DFT results

Compound, Symmetry, Method, Remark, Result, measured
Li6Ni3Fe5CrO15, P-1, HSE06, -, calculated smallest direct gap 3.20 eV; density 4.88 g cm⁻³; formation energy ΔE_cp relative to the most competing phases 36 meV/atom, -
BiCu2O2(PO4), Pnma, HSE06, -, calculated smallest direct gap 3.72 eV, -
Be(NO₃)F, "P2₁2₁2₁, orthorhombic", HSE06, -, calculated smallest direct gap 5.76 eV, -
CaScCF, "I4₁/a, tetragonal", r²SCAN, -, calculated smallest direct gap 1.19 eV, -
Y₂CoVN₄, "P2₁/c, monoclinic", r²SCAN, -, calculated smallest direct gap 0.43 eV, -
Ba2SnF8, C2/m, HSE06, -, calculated smallest direct gap 6.73 eV, -
Sr₃Sm₄O₉, "R3, rhombohedral", r²SCANh, 4f levels left out, calculated smallest direct gap 4.80 eV; calculated band gap with SOC 4.75 eV, -
YAs, "F4̄3m, cubic", HSE06, -, calculated smallest direct gap 2.28 eV; calculated band gap with SOC 2.23 eV; density 4.05 g cm⁻³; formation energy ΔE_cp relative to the most competing phases 565 meV/atom, "YAs (cubic, Fm-3m): density = 5.59 g/cm³"
Cu(OH)Br, "Pbca, orthorhombic", r²SCAN+rVV10, -, calculated smallest direct gap 0.71 eV, -
VTe, "P4/nmm, tetragonal", HSE06, -, calculated smallest direct gap 0.75 eV, -
Ge2MoO7, I212121, r²SCAN, -, calculated smallest direct gap 2.97 eV, -
Mg₂Ta₂O₅, "P3̄m1, trigonal", r²SCAN, -, calculated smallest direct gap 0.36 eV, -
Ga₄O₅, "Pnma, orthorhombic", r²SCAN, -, calculated smallest direct gap 3.47 eV, -
B₆P, "Cmcm, orthorhombic", HSE06, -, calculated smallest direct gap 4.01 eV, -
Li₂V₃O₅, "P4₂/m, tetragonal", HSE06, -, calculated smallest direct gap 0.50 eV; density 4.59 g cm⁻³, -
In2GeSe2, R3m, r²SCAN+rVV10, -, calculated smallest direct gap 0.49 eV, -
LiSbF₆, "R3̄, rhombohedral", HSE06, -, calculated smallest direct gap 7.80 eV, -
K3FeMo2O9, Cmcm, HSE06, -, calculated smallest direct gap 3.24 eV, -
TcSiO₄, "Cmmm, orthorhombic", HSE06, -, calculated smallest direct gap 2.48 eV, -
MgOs2O6, P42/mnm, HSE06, -, calculated smallest direct gap 1.54 eV, -
CrSe, "I4/mmm, tetragonal", HSE06, -, calculated smallest direct gap 2.28 eV; calculated band gap with SOC 0.93 eV, -
Tl₂Ba₂GeSe₅, "P1̄, triclinic", r²SCAN, -, calculated smallest direct gap 1.22 eV, -
NaCrTe₂, "P3̄m1, trigonal", HSE06, -, calculated smallest direct gap 1.46 eV, -
CsFeMoO5, P21, HSE06, -, calculated smallest direct gap 4.24 eV, -